Calculated properties

1. CF2 on a clean Ge(111) slab with a (2×2) adatom–rest-atom structure, coverage 0.60 × 10¹⁴ cm⁻², molecular state: ωB97M-V//r2SCAN+rVV10 (remark: the same calculation in r2SCAN+rVV10 missed its lab check; at best metastable, as a reacted form is lower in r2SCAN+rVV10; a bond of the surface opens) adsorption energy (negative if bound) -1.86 eV
2. gas-phase formation of AlF3 and CH4 from Al(CH3)F2 and HF by protonolysis: PBE0-D3(BJ)//ωB97X-D3(BJ) reaction enthalpy at 298 K -152.4 kJ/mol